First-principles data

According to hybrid DFT (HSE06), Cr_Mo in 2H-MoSe2 has a shortest Cr–Se bond length, q = 0 of 2.47 Å, an off-center distance of the Cr dopant, charge state 0 of 0.01 Å, a shortest Cr–Se bond length, q = -1 of 2.46 Å and an off-center distance of the Cr dopant, charge state -1 of 0.11 Å.